| Formula | System | Theory | Remark | Electron affinity (from the bulk band edge, mean of both faces) [eV] |
|---|---|---|---|---|
| polar o-phase (Pca21) HfO2 (100) film with 8 layers of metal ions and vacuum on both sides | polar axis along c, in-plane lattice parameters relaxed, areas refer to the as-cut cell, clean surfaces | one-shot HSE06 on r²SCAN+rVV10 orbitals and geometries | not checked against measurements; the k-mesh can miss a band edge | 2.77 |
| slab model of the cubic ZrO2 (111) surface (Fm-3m, free-standing, 5 cation layers) | in-plane lattice relaxed, with areas as cut, bare, held to its symmetry | one-shot HSE06 on r²SCAN+rVV10 orbitals and geometries | not checked against measurements; keeps its phase only while its symmetry is held; the k-mesh can miss a band edge | 2.87 |